Calculated properties

[r2SCAN meta-GGA] CuRuO3 (space group Imm2): largest atomic moment = 1.01 μB, magnetisation = 0.35 T, size of the spin polarisation at Fermi level = 100 %